Calculated properties

DFT-r2SCAN run on cubic Al5Mn24 (I-43m) finished: computed band-gap energy = 0.00 eV
r2SCAN+rVV10 run on monoclinic TaFeTe3 (P21/m) finished: E_form = -0.31 eV atom⁻¹
r2SCAN+U run on orthorhombic CoBiO3 (Pnma) finished: E_form = -1.21 eV atom⁻¹
DFT-HSE06 run on monoclinic OsSbTe (P21/c) finished: computed band-gap energy = 1.45 eV